Simulation summary

| Crystal | Case | Functional | Remark | Result |
|---|---|---|---|---|
| P21/c-phase HfO2 with 3.12% of cation sites La, 3.12% of cation sites Al and 1.56% of O sites vacant to compensate charge | fully relaxed Hf30LaAlO63 supercell, one special quasi-random structure | r2SCAN+rVV10 | - | Q_Bader(La), mean 2.13 e; Q_Bader(Hf), mean 2.72 e; Q_Bader(Al), mean 2.60 e; Q_Bader(O), mean -1.37 e |
| TiO2 (rutile phase, 8-f.u. supercell, 5 Ti replaced with Hf) | one quasi-random cell, stress-free, space group Imm2 | r2SCAN+rVV10 | not checked against measurements | average distance from Hf to its bonded neighbors 2.074 angstrom; length of the shortest bond to any hafnium atom 2.040 angstrom; Hf effective coordination number 6; maximum hafnium offset with respect to its site in the ideal structure 0.06 angstrom; average distance from Ti to its bonded neighbors 1.957 angstrom; length of the shortest bond to any titanium atom 1.852 angstrom |